DFT results

1. SrCaAuAl (Amm2), (110) surface, 10.9 Å film: GGA-PBEsol near-Fermi-level density of states (DOS, window half-width ≈ 0.2 eV) 0.786 states/eV per atom
2. TiVC (I41md, no. 109), (110)-oriented surface, film thickness 8.5 Å: HSE06 near-Fermi-level density of states (DOS, window half-width ≈ 0.2 eV) 0.326 states/eV per atom
3. LaRuGe (P4/nmm), (100) surface, 17.2 Å film: HISS near-Fermi-level density of states (DOS, window half-width ≈ 0.2 eV) 0.534 states/eV per atom
4. AuCu (I41/amd, no. 141), (110)-oriented surface, film thickness 12.0 Å: r²SCAN near-Fermi-level density of states (DOS, window half-width ≈ 0.2 eV) 0.269 states/eV per atom
5. TaCu2Al (P4mm, no. 99), (110)-oriented surface, film thickness 4.0 Å: r2SCAN+SOC near-Fermi-level density of states (DOS, window half-width ≈ 0.2 eV) 0.688 states/eV per atom
6. SrAg2GaS4, (100)-oriented slab, ~10 Å thick, indexed on the ordered crystal's axes, outermost S replaced by Te: rev-vdW-DF2 near-Fermi-level density of states (DOS, window half-width ≈ 0.2 eV) 0.520 states/eV per atom
7. Zr3Ir2NiZnAl2 (Amm2, no. 38), (010)-oriented surface, film thickness 6.1 Å: GGA-PBEsol near-Fermi-level density of states (DOS, window half-width ≈ 0.2 eV) 0.799 states/eV per atom
8. ScRhPtIn (I-4m2, no. 119), (100)-oriented surface, film thickness 6.4 Å: r2SCAN+D3(BJ)-ATM near-Fermi-level density of states (DOS, window half-width ≈ 0.2 eV) 0.516 states/eV per atom